Computed values

- amorphous Al59Sr41 oxide: r2SCAN+rVV10 (remark: a learned potential made the glass) density 3.618 g/cm³, Young's modulus 79.8 GPa, mean coordination of the cations 5.06, mean bond length 2.199 Å, formation energy -3.25 eV/atom
- (ZrO$_2$)$_{0.682}$(Ta$_2$O$_5$)$_{0.176}$(SiO$_2$)$_{0.141}$ glass: r2SCAN+rVV10 (remark: a learned potential made the glass) density 6.072 g/cm³, Young's modulus 122 GPa, mean coordination of the cations 6.09, mean bond length 2.053 Å, formation energy -3.37 eV/atom
- In$_{16}$Ge$_{18}$Te$_{66}$ glass: r2SCAN+rVV10 (remark: a learned potential made the glass) density 5.639 g/cm³, Young's modulus 24.9 GPa, mean coordination 3.00, mean bond length 2.792 Å, formation energy -0.0900 eV/atom
- Ge$_7$Sb$_{22}$Se$_{71}$ glass: r2SCAN+rVV10 (remark: a learned potential made the glass) density 4.801 g/cm³, Young's modulus 17.3 GPa, mean coordination 2.42, mean bond length 2.529 Å, formation energy -0.118 eV/atom
- (SnO$_2$)$_{0.604}$(ZnO)$_{0.213}$(In$_2$O$_3$)$_{0.101}$(Ga$_2$O$_3$)$_{0.083}$ glass: r2SCAN+rVV10 (remark: a learned potential made the glass) density 6.372 g/cm³, Young's modulus 117 GPa, mean coordination of the cations 5.41, mean bond length 2.054 Å, formation energy -1.76 eV/atom
- amorphous Fe80P20: r2SCAN meta-GGA (remark: a learned potential made the glass) density 7.114 g/cm³, mean coordination 12.2, mean bond length 2.570 Å, formation energy -0.102 eV/atom
- (Ta$_2$O$_5$)$_{0.667}$(TiO$_2$)$_{0.217}$(SiO$_2$)$_{0.117}$ glass: r2SCAN+rVV10 (remark: a learned potential made the glass) density 6.741 g/cm³, Young's modulus 89.7 GPa, mean coordination of the cations 5.49, mean bond length 1.932 Å, formation energy -3.04 eV/atom
- non-crystalline W$_{51}$Y$_{20}$Pd$_{17}$Al$_{12}$: r2SCAN meta-GGA (remark: a learned potential made the glass) density 11.70 g/cm³, mean coordination 12.2, mean bond length 2.982 Å, formation energy 0.0172 eV/atom
- amorphous Fe51B26Co12P11: r2SCAN meta-GGA (remark: a learned potential made the glass) density 6.962 g/cm³, mean coordination 11.6, mean bond length 2.398 Å, formation energy -0.0861 eV/atom
- Ge$_{22}$Sb$_6$Se$_{72}$ glass: r2SCAN+rVV10 (remark: a learned potential made the glass) density 4.307 g/cm³, Young's modulus 14.3 GPa, mean coordination 2.51, mean bond length 2.415 Å, formation energy -0.153 eV/atom
- amorphous Ta62B20Zr18: r2SCAN meta-GGA (remark: a learned potential made the glass) density 12.84 g/cm³, mean coordination 11.9, mean bond length 2.890 Å, formation energy -0.0426 eV/atom
- (TiO$_2$)$_{0.618}$(GeO$_2$)$_{0.335}$(Al$_2$O$_3$)$_{0.047}$ glass: r2SCAN+rVV10 (remark: a learned potential made the glass) density 3.909 g/cm³, Young's modulus 97.6 GPa, mean coordination of the cations 5.00, mean bond length 1.874 Å, formation energy -2.76 eV/atom
- (BaO)$_{0.462}$(Al$_2$O$_3$)$_{0.183}$(HfO$_2$)$_{0.355}$ glass: r2SCAN+rVV10 (remark: a learned potential made the glass) density 5.805 g/cm³, Young's modulus 76.3 GPa, mean coordination of the cations 5.73, mean bond length 2.342 Å, formation energy -3.39 eV/atom
- (ZrO$_2$)$_{0.38}$(TiO$_2$)$_{0.09}$(TeO$_2$)$_{0.53}$ glass: r2SCAN+rVV10 (remark: a learned potential made the glass) density 5.214 g/cm³, Young's modulus 67.4 GPa, mean coordination of the cations 4.93, mean bond length 2.033 Å, formation energy -2.26 eV/atom
- Sb$_{23}$Te$_{67}$Se$_{10}$ glass: r2SCAN+rVV10 (remark: a learned potential made the glass) density 5.790 g/cm³, Young's modulus 21.4 GPa, mean coordination 2.45, mean bond length 2.845 Å, formation energy 0.0224 eV/atom
- Ge$_{30}$As$_{27}$Te$_{43}$ glass: r2SCAN+rVV10 (remark: a learned potential made the glass) density 5.275 g/cm³, Young's modulus 25.8 GPa, mean coordination 2.89, mean bond length 2.599 Å, formation energy 0.0726 eV/atom
- amorphous Bi51Zr49 oxide: r2SCAN+rVV10 (remark: a learned potential made the glass) density 7.107 g/cm³, Young's modulus 78.8 GPa, mean coordination of the cations 5.81, mean bond length 2.208 Å, formation energy -2.55 eV/atom
- non-crystalline Co$_{49}$Ni$_{35}$B$_{16}$: r2SCAN meta-GGA (remark: a learned potential made the glass) density 8.484 g/cm³, mean coordination 12.0, mean bond length 2.407 Å, formation energy 0.0412 eV/atom
- amorphous Sr53Si35Sc12 oxide: a learned potential density 3.770 g/cm³, number density 64.97 atoms/nm³, mean coordination of the cations 5.689
- (ZnO)$_{0.533}$(ZrO$_2$)$_{0.304}$(Ga$_2$O$_3$)$_{0.087}$(SnO$_2$)$_{0.076}$ glass: r2SCAN+rVV10 (remark: a learned potential made the glass) density 5.596 g/cm³, Young's modulus 112 GPa, mean coordination of the cations 5.01, mean bond length 2.028 Å, formation energy -2.36 eV/atom
- (SnO$_2$)$_{0.604}$(In$_2$O$_3$)$_{0.136}$(SiO$_2$)$_{0.213}$(Al$_2$O$_3$)$_{0.047}$ glass: r2SCAN+rVV10 (remark: a learned potential made the glass) density 5.816 g/cm³, Young's modulus 121 GPa, mean coordination of the cations 5.46, mean bond length 2.017 Å, formation energy -2.07 eV/atom
- (Ta$_2$O$_5$)$_{0.709}$(ZrO$_2$)$_{0.291}$ glass: r2SCAN+rVV10 (remark: a learned potential made the glass) density 7.259 g/cm³, Young's modulus 95.2 GPa, mean coordination of the cations 5.78, mean bond length 1.986 Å, formation energy -3.11 eV/atom
- amorphous Ge43Sb20Te19Se18: r2SCAN+rVV10 (remark: a learned potential made the glass) density 5.405 g/cm³, Young's modulus 33.7 GPa, mean coordination 3.14, mean bond length 2.628 Å, formation energy 0.0275 eV/atom
- Si36.8O42.3N20.9 glass: r2SCAN+rVV10 (remark: a learned potential made the glass) density 2.479 g/cm³, Young's modulus 117 GPa, mean coordination of the cations 4.00, mean bond length 1.671 Å, formation energy -2.22 eV/atom
- amorphous As24Ge6Se70: a learned potential density 4.170 g/cm³, number density 32.36 atoms/nm³, mean coordination 2.365
- (MgO)$_{0.565}$(SiO$_2$)$_{0.387}$(Sc$_2$O$_3$)$_{0.047}$ glass: a learned potential density 2.841 g/cm³, number density 82.29 atoms/nm³, mean coordination of the cations 4.637
- Ge$_7$Si$_9$Te$_{62}$Se$_{22}$ glass: r2SCAN+rVV10 (remark: a learned potential made the glass) density 5.013 g/cm³, Young's modulus 18.1 GPa, mean coordination 2.41, mean bond length 2.597 Å, formation energy -0.0395 eV/atom
- (SiO$_2$)$_{0.75}$(Al$_2$O$_3$)$_{0.25}$ glass: r2SCAN+rVV10 (remark: a learned potential made the glass) density 2.418 g/cm³, Young's modulus 77.6 GPa, mean coordination of the cations 4.08, mean bond length 1.687 Å, formation energy -3.01 eV/atom
- amorphous Ta87Al13 oxide: r2SCAN+rVV10 (remark: a learned potential made the glass) density 7.095 g/cm³, Young's modulus 88.3 GPa, mean coordination of the cations 5.37, mean bond length 1.937 Å, formation energy -3.03 eV/atom
- (Ta$_2$O$_5$)$_{0.905}$(SiO$_2$)$_{0.095}$ glass: r2SCAN+rVV10 (remark: a learned potential made the glass) density 7.211 g/cm³, Young's modulus 89.2 GPa, mean coordination of the cations 5.47, mean bond length 1.936 Å, formation energy -3.01 eV/atom
- non-crystalline Fe$_{48}$Co$_{13}$Si$_{14}$B$_{25}$: r2SCAN meta-GGA (remark: a learned potential made the glass) density 6.831 g/cm³, mean coordination 11.6, mean bond length 2.408 Å, formation energy -0.0594 eV/atom
- amorphous W72Cu28: r2SCAN meta-GGA (remark: a learned potential made the glass) density 16.50 g/cm³, mean coordination 12.5, mean bond length 2.788 Å, formation energy 0.459 eV/atom